1. Cs3RhF6 (space group C2/m), +2% uniaxial strain along [010], other dimensions held: B3PW91 calculated minimum direct band gap 4.780 eV
2. In2AlBAs4 (space group Amm2), on the lattice of In2AlBP4: HSE06 calculated minimum direct band gap 0.557 eV, median photon energy of the optical transitions 4.950 eV